crystal  space group  case  method  remark  result
Ca$_2$NiN$_2$  I4/mmm  neutral N vacancy, in the nitrogen-rich limit  r²SCAN  -  formation energy before relaxation 2.96 eV; change in net magnetic moment 1 Bohr magnetons
rhombohedral BaTiO$_3$  R3m  La dopant on a Ti site  DD-RSH-CAM  further charges may be stable  emission bandwidth at room temperature for electron capture by a center of charge 0 0.71 eV
Co$_2$MnGe  Fm$\bar{3}$m  (110) facet, Co$_2$MnGe-terminated, with Co$_2$MnGe beneath  r²SCAN  -  vacuum work function 4.63 eV
monoclinic HfO$_2$  P2$_1$/c  Mg dopant on a Hf site paired with a H interstitial  HSE06  the host may rearrange around Mg_Hf–H_i(+1)  metastable (0/1+) CTL above the VBM 1.33 eV; metastable (0/1+) CTL below the CBM 4.36 eV